Computed values

## RbAlGeBr6 (P312)
LAK results
V/N: 34.8 Å³/atom

## titanium monosilicide (P4/mmm)
DFT (LDA) results
V/N: 13.7 Å³/atom

## AgCuC2 (C2/m)
SOGGA results
V/N: 11.2 Å³/atom

## KRbCl2F2 (Cmcm)
mBEEF results
V/N: 24.2 Å³/atom